Simulation summary

Ba3Fe2O5Te in P4/mmm; GGA-PBEsol (remark: not the ground state; doubtful: it relaxed to a cell whose proportions differ from the given one's by over 8%); density of states within about 0.4 eV of the Fermi energy: 0.468 states/eV per atom; spin polarisation near the Fermi level: -22.56 %; maximum site-projected spin moment: 3.209 μB
Ni3Ag3Sn2 in Pmm2, neutral tin vacancy (V_Sn) (site 2 of 2), 32-atom supercell; r2SCAN meta-GGA; density of states within about 0.4 eV of the Fermi energy: 0.622 states/eV per atom